DFT results

Compound  Symmetry  Case  Theory  Remark  Result
LaHgBiO  P4/nmm  -  r2SCAN+rVV10  -  density of states within about 0.2 eV of the Fermi level 0.138 states/eV per atom
Sc₃InAlN₅  Imm2  -  PBE0  -  lowest optical phonon at the zone centre (negative if imaginary) -134.8 cm⁻¹
ScCu4Zn  F-43m  -  r2SCAN+rVV10  -  volume 13.3 Å³ per atom
YTaC₂  R3̄m  -  LDA  -  calculated band gap 0.00 eV
triclinic CuWO4  P-1  -  PBEsol  not the ground state  lowest optical phonon at the zone centre (negative if imaginary) 88.14 cm⁻¹
Zr2Ir3Cd2  R-3m  +2.4% uniaxial strain along [1-100], other dimensions held  r2SCAN+SOC  -  density of states within about 0.2 eV of the Fermi level 0.468 states/eV per atom
ScInAl2N4  C2/m  at 6 GPa  r2SCAN  -  lowest optical phonon at the zone centre (negative if imaginary) 175.0 cm⁻¹; mean lattice thermal conductivity at 300 K 16.35 W/(m K); mean lattice thermal conductivity at 300 K with a single isotope of each element 16.37 W/(m K)
Al₄N₃P  Cm  -  r2SCAN-L  -  electron effective mass 0.31 electron masses
Li2Ga2Se3Te  C2  +2% biaxial strain in the (010) plane  r2SCAN  -  volume 25.4 Å³ per atom
Sn₄TiS₄Se₆  P3m1  +1.5% biaxial strain in the (0001) plane  rVV10  without LO-TO splitting  highest zone-center phonon 297 cm⁻¹
LaIn₂AuO₆  P1̄  -  HSE06  -  lowest optical phonon at the zone centre (negative if imaginary) 88.99 cm⁻¹
Ca4MgSe5  R-3m  -  r2SCAN  -  lowest optical phonon at the zone centre (negative if imaginary) 58.79 cm⁻¹; mean lattice thermal conductivity at 300 K 5.751 W/(m K); lattice thermal conductivity across the c axis at 300 K 5.423 W/(m K); lattice thermal conductivity along the c axis at 300 K 6.407 W/(m K); mean lattice thermal conductivity at 300 K with a single isotope of each element 6.050 W/(m K)